Computed values

r2SCAN run on monoclinic CdMgMoWO8 (P2) (remark: doubtful: it includes the strain energy of another functional's geometry) finished: energy of mixing from CdMgW2O8 and CdMgMo2O8 in the P2 structure = 2.125 meV/atom